AlGa3O4F4 (space group P-6m2)
functional: vdW-DF2
hole mass (harmonic mean over directions): 2.628 m_e
shear modulus (Hill average): 60.81 GPa
Young's modulus (Hill average): 159.4 GPa
elastic constant C11: 237.7 GPa
elastic constant C12: 146.4 GPa
elastic constant C13: 34.04 GPa

VWTaRu (space group F-43m)
functional: DFT (PBEsol)
density of states within about 0.2 eV of the Fermi level: 0.789 states/eV per atom
shear modulus (Hill average): 111.8 GPa
Young's modulus (Hill average): 294.4 GPa
elastic constant C11: 440.7 GPa
elastic constant C12: 179.6 GPa
elastic constant C44: 100.9 GPa

GaB2P3 (space group P3m1), +1.6% biaxial strain in the (0001) plane, other dimensions held
functional: DFT (PBEsol)
energy relative to the unstrained cell: 6.048 meV/atom
mean in-plane stress, positive in tension: 4.380 GPa

CrSnO2 (space group P63/mmc), +0.75% biaxial strain in the (11-20) plane
functional: r2SCAN meta-GGA
volume: 13 Å³/atom

AgAlGeO4 (space group I-4)
functional: r2SCAN meta-GGA
lowest optical phonon at the zone centre (negative if imaginary): 71.82 cm⁻¹
lattice thermal conductivity along the c axis at 300 K: 2.706 W/(m K)
mean lattice thermal conductivity at 300 K with a single isotope of each element: 2.832 W/(m K)

rock salt zinc oxide (space group Fm-3m), +1% [001] uniaxial strain, lateral dimensions fixed
functional: HSE06 hybrid DFT
computed smallest direct gap: 3.787 eV
energy relative to the unstrained cell: 0.748 meV/atom
uniaxial stress, positive in tension: 2.410 GPa
experiment: unstrained ZnO (P63mc): band gap 3.44 eV

MgTaGe (space group P4/nmm)
functional: r2SCAN meta-GGA
resistivity from phonons at 300 K (in the basal plane): 15.98 μΩ cm
resistivity from phonons at 300 K (along c): 208.0 μΩ cm
electron-phonon coupling constant λ: 0.328
electrons' mean free path at 300 K: 9.177 nm

Cu2B2SSe3 (space group C2)
functional: PET-MAD-S 1.6 (machine-learned potential)
shear modulus (Hill average): 50.15 GPa
Young's modulus (Hill average): 128.0 GPa
Poisson's ratio (Hill average): 0.276
longitudinal speed of sound in a polycrystal: 5.495 km/s
transverse speed of sound in a polycrystal: 3.057 km/s
elastic Debye temperature: 400.9 K

PtS2Cl2 (space group C2/m)
functional: vdW-DF3-opt2
computed band gap: 0.8 eV

NbMo (space group Cmm2)
functional: r2SCAN meta-GGA
electron-phonon coupling constant λ: 0.369
electrons' mean free path at 300 K: 10.97 nm

BeZnTe2 (space group Cm)
functional: DFT (PBEsol)
computed band gap: 1.9 eV

Hf4PtCo (space group P4/mmm)
functional: DFT (PBEsol)
volume: 18 Å³/atom